* Ta on Si sites at the (211) twin boundary in C11b WSi2, one solute atom per 0.85 nm²: r2SCAN meta-GGA (remark: not checked against measurements) ΔE_seg for the lowest-energy segregation site, bulk WSi2 substitutional reference (negative = attractive) -3.10 eV